Simulation summary

V5Ge in Cmmm, (100) surface, 10.3 Å film
functional: HISS
remark: doubtful: it includes the strain energy of another functional's geometry
surface energy: 2.9 J/m^2

MgCdZnTe₃ (010) in #8, 8.9 Å film
functional: r²SCAN+SOC
remark: doubtful: it includes the strain energy of another functional's geometry
surface energy: 0.3 J/m^2

ScPd₇Ga₂ (100) in #139, 8.0 Å film
functional: vdW-DF
remark: doubtful: it includes the strain energy of another functional's geometry
surface energy: 1.3 J/m^2

LaCuO₃ (010) in #40, 6.3 Å film
functional: PBEsol
surface energy: 1.0 J/m^2